Simulation summary

With DFT (PBEsol), we obtain for monoclinic B4BiN2P (Cm) a formation energy from the elements of 0.0 eV/atom.
With DFT (PBEsol), we obtain for orthorhombic AlHg2RbTe4 (I222) a K0 of 16 GPa.
With rev-vdW-DF2, we obtain for simple cubic Bi (Pm-3m) a K0 of 45 GPa. Experimentally, Bi (R-3m) has a bulk modulus of 31.6 GPa.
Calculations on rhombohedral PbS3Se2Zn4 (R3m) with r2SCAN meta-GGA yield a formation energy from the elements of -0.8 eV/atom.
With MACE-MPA-0 (machine-learned potential), we obtain for monoclinic Cu2O4PdPt (P2/m) a min. optical phonon freq. at Γ (imag. as negative) of 55.43 cm^-1.
With r2SCAN meta-GGA, we obtain for cubic O6Sr2TaZr (Fm-3m) a density of 6.597 g cm⁻³, a nearest-neighbor distance averaged over all atoms of 2.187 Å, a length of lattice vector a of 8.179 Å and an avg. NN distance at the Ta site (6 neighbors) of 2.000 Å.
Calculations on Yb4SiSe3 (I4/mmm) with HSE06 hybrid DFT yield a theoretical band gap of 0.0 eV.
Calculations on trigonal Ag3Co2Ni (P3m1) with MGGAC yield a DOS within ~0.2 eV of EF of 0.667 states/eV per atom, a spin polarization near the Fermi level of -59.66 % and a largest local spin magnetic moment μ_spin of 2.023 μB.
Calculations on rhombohedral Ag3Ru4 (R-3m) ((0001) in-plane biaxial strain of +1%) with DFT (PBEsol) yield a volume of 15 Å³/atom.
Calculations on C26H12Se8 (P-1) (on the lattice of C26H12S8) with HSE06+D3(BJ) yield a theoretical band gap of 1.7 eV.
With mBEEF, we obtain for trigonal NbSe4Te2W2 (P3m1) a DOS within ~0.2 eV of EF of 0.495 states/eV per atom.
Calculations on PdV2AsTe (P21/m) with SG4 yield a DOS within ~0.2 eV of EF of 0.783 states/eV per atom.
With HSE06 hybrid DFT, we obtain for tetragonal CsGeO (I4/mmm) a theoretical band gap of 0.0 eV.
With HISS, we obtain for C8H12 (C2/c) (at 4 GPa) a theoretical band gap of 7.9 eV.
Calculations on C6Cl4O2 (P21/c) (-0.75% biaxial strain in the (001) plane) with HSE06+D3 yield a theoretical lowest direct bandgap of 2.620 eV.
Calculations on tetragonal SSn2Te (P4/mmm) with rev-vdW-DF2 yield a formation energy from the elements of -0.3 eV/atom.
Calculations on monoclinic MoSe4Sn (C2/m) with rev-vdW-DF2 (remark: doubtful: two programs disagree under rev-vdW-DF2) yield a theoretical band gap of 0.0 eV.
Calculations on BaYPdNiO5 (P4mm) (at 7.5 GPa) with r2SCAN meta-GGA yield a length of lattice vector a of 3.874 Å, a lattice constant c of 7.333 Å, a density of 7.113 g cm⁻³, a nearest-neighbor distance averaged over all atoms of 2.071 Å, a min. Ba–1NN distance of 2.741 Å and a largest Ba–ligand distance in the first coordination shell of 2.928 Å.
Calculations on hexagonal Ir7Pd2 (P-62m) with PET-OMat-S (machine-learned potential) yield a volume of 15 Å³/atom.
Calculations on monoclinic Cu7Sn3 (C2/m) with r2SCAN meta-GGA yield a volume of 15 Å³/atom.
Calculations on tetragonal Al2CoFe (P4/mmm) with WC yield a magnetic moment per atom of 0.1 μB per atom.
With r2SCAN meta-GGA, we obtain for monoclinic Al2As2Ga3N3 (Cm) a volume of 15 Å³/atom.
With DFT (PBEsol), we obtain for Li4SnSiS6 (P1) an absorption edge at α = 10 μm⁻¹ of 2.767 eV, a reflectance at 589 nm of 19.36 %, a refractive index at 589 nm of 2.572, an extinction coefficient κ (λ = 589 nm) of 0.000, a refractive index at 193 nm of 2.301 and an extinction coefficient κ (λ = 193 nm) of 1.503.
Calculations on tetragonal O4TiV (I4_1md) with MS0 yield a DOS within ~0.4 eV of EF of 0.261 states/eV per atom, a spin polarization near the Fermi level of 100 % and a largest local spin magnetic moment μ_spin of 1.047 μB.